Within r2SCAN meta-GGA, Ni on C's site in ZrC (space group Fm-3m) is found to have a net Bader charge of nickel of -1.21 e, a local magnetic moment on Ni of 0 Bohr magnetons, a relaxation volume ΔV_rel of 8.7 Å^3 and a shortest nickel-zirconium distance of 2.49 angstrom.
an Ni atom dissolved interstitially in amorphous TiSi2O6 (net charge +1, mean of per-cell minimum-energy sites) was studied in r2SCAN meta-GGA (remark: a learned potential made the glass), where its Ni Bader charge equals 0.82 e and its total spin magnetic moment equals 1 Bohr magnetons.
an interstitial Ni in OSG (SiCOH) (a quarter of bridging linkages CH2) (net charge 0, mean of per-cell minimum-energy sites) was studied in r2SCAN meta-GGA (remark: the glass is a bond-switching model), where its Ni Bader charge equals 0.34 e and its total spin magnetic moment equals 0.0 Bohr magnetons.